Computed values

We ran r²SCAN on a HfCu4Ag(111) slab (space group F-43m, #216) and found that its surface energy is 1.81 J m-2. When α-gallium oxide is calculated with HSE, the calculated smallest valence-to-conduction band separation at the same k-point is 4.88 eV. In the lab, it shows a smallest direct gap of 5.32 eV (corundum). When Gd16ScAl15O47 (space group P1, #1) is calculated with HSE, the bandgap calculated with spin–orbit coupling (SOC) is 2.82 eV. We ran r²SCAN+rVV10 on a Cs3RbPtTe(112) slab (space group Pmn2_1, #31) and found that its surface energy is 0.32 J m-2. When GaSiAsTe2 (space group Cc) is calculated with HSE, the heat of formation is -0.18 eV per atom. We ran r²SCAN+rVV10 on a (100) slab of magnesium oxide (MgO) and found that its surface energy is 1.27 J m-2. As measured, the (100) surface of MgO (Fm-3m) has a surface energy of 1.2 J/m² ((100) face, fracture energy, fracture experiments). When KCu2Sb (space group P-3m1, #164) is calculated with vdW-DF3-opt2, the cell volume per atom is 26.2 Å³/atom. We ran r²SCAN on Nb2Rh10PSe (space group P4/mmm, #123) (no spin) and found that its heat of formation is -0.57 eV per atom. We ran r²SCAN+rVV10, averaged at 300 K on Zn2Sb(BO3)3 (space group C2/c, #15) and found that its direction-averaged hole mass is 3.96 m0. We ran r²SCAN on Ti2TaN3 (space group P-3m1, #164) and found that its bulk modulus B_0 is 310 GPa. We ran rev-vdW-DF2 on Cs3Na2GeAs3 (space group C2/m, #12) and found that its crystallographic density D_x is 4.23 g cm⁻³ and its energy above the convex hull of competing phases is -19 meV atom⁻¹. We ran r²SCAN+U on AgFeO3 (space group Pnma, #62) and found that its calculated energy gap is 0.90 eV. We ran r²SCAN on Zr3Si4Se (space group I-4m2, #119) and found that its area-averaged γ of the equilibrium crystal shape (ECS) is 0.59 J m-2, its Wulff area fraction of the main facet family is 74 %, its ECS flatness is 5.79, its equilibrium crystal shape (ECS) elongation is 1, its Wulff shape sphericity Ψ is 0.58 and its energy of formation of a 5 nm nanocrystal is -0.800 eV per atom. We ran r²SCAN on Mg2SeS (space group P-4m2) and found that its crystallographic density D_x is 2.71 g cm⁻³, its energy above the convex hull of competing phases is 26 meV atom⁻¹ and its cohesive energy (E_coh) is 3.77 eV per atom. When LaNb3W3MoS14 (space group P-6, #174) is calculated with HSE, the calculated energy gap is 1.61 eV. We ran a learned potential, in random cells that it relaxed and DFT didn't on CoNiSi2 (space group P2_1, #4) (pair: Co Ni) and found that its ordering energy from a machine-learning potential, with cells relaxed by the potential rather than by DFT is 2 meV atom⁻¹. We ran r²SCAN on Li8MgNi (space group P4mm) (remark: the magnetic order is undecided) and found that its net magnetic moment μ is 0.00 μB/atom. We ran the RPA on parting layers (on PBEsol's orbitals, with r²SCAN+rVV10's spacing and relaxation) on W2Re3O2N8H5 (space group P1, #1) and found that its E_exf (RPA) is 99.0 meV Å⁻². We ran r²SCAN+D4 on TeSeO5 (space group P-1, #2) and found that its heat of formation is -0.85 eV per atom. When TlTaF6 (space group P2/c) is calculated with r²SCANh, the calculated energy gap is 6.23 eV. We ran an independent-particle absorption spectrum with spin-orbit coupling (r²SCAN, with HSE06's shift) on ordered Ac2Te0.5Se0.5S2 (space group P2/m, #10) (gap: HSE06, wavelength: 589, thickness: 500) and found that its calculated blueshift of the optical absorption onset from the electronic band gap, spin–orbit effects included is 0.41 eV, its n(589 nm) with SOC is 2.54 and its birefringence at 589 nm with SOC is 0.038. When CaCu3Al4O12 (space group Im-3, #204) is calculated with r²SCAN, the rigidity modulus is 126 GPa and the Young modulus is 318 GPa. When Nb8N9 (space group I-4m2, #119) is calculated with r²SCAN, the bulk modulus B_0 is 328 GPa. We ran r²SCAN+rVV10 on a Ni12GaTe20Cl3(001) slab (space group C2/m, #12) (no spin) and found that its surface energy is 0.10 J m-2. When ScAsO4 (space group P21/c) is calculated with HSE, the calculated smallest valence-to-conduction band separation at the same k-point is 3.92 eV and the bandgap calculated with spin–orbit coupling (SOC) is 3.92 eV. We ran HSE on BaZrGe3O9 (space group P-6c2, #188) and found that its calculated energy gap is 5.56 eV. We ran HSE on Mg2C (space group Fm-3m) and found that its hole Fermi surface complexity factor (HSE06) is 17.8, its hole mass m_h along the lowest-mass direction with the HSE06 hybrid functional is 0.83 m0, its HSE06-calculated hole mass m_h along the highest-mass direction is 0.83 m0, its min[E_VB1(k) − E_VB2(k)] for the top two valence bands near the VBM (HSE06) is 0.00 eV, its assured p-type complexity factor at the HSE06 level is 17.8 and its assured DOS mass m_d* for holes from HSE06 is 5.66 m0. We ran r²SCAN on Li2Pd2Be (space group Immm) and found that its cell volume per atom is 14.2 Å³/atom. We ran r²SCAN on Ni8Zn3GeSi12 (space group Imm2, #44) and found that its net magnetic moment μ is 0.00 μB/atom. When Rb3Al2H3F6 (space group P6_3/m, #176) is calculated with r²SCAN+rVV10, the crystallographic density D_x is 2.34 g cm⁻³, the energy above the convex hull of competing phases is 60 meV atom⁻¹ and the cohesive energy (E_coh) is 4.04 eV per atom. We ran r²SCAN on dibismuth trimolybdenum dodecaoxide (Bi2Mo3O12) (space group Pbcn, #60) and found that its crystallographic density D_x is 4.02 g cm⁻³, its energy above the convex hull of competing phases is 23 meV atom⁻¹ and its cohesive energy (E_coh) is 5.15 eV per atom. Experiment gives Bi2Mo3O12 (tetragonal) a density of 6.07 g/cm³ (298 K). We ran r²SCAN on CrW2N3 (space group Cmcm, #63) and found that its cell volume per atom is 10.2 Å³/atom.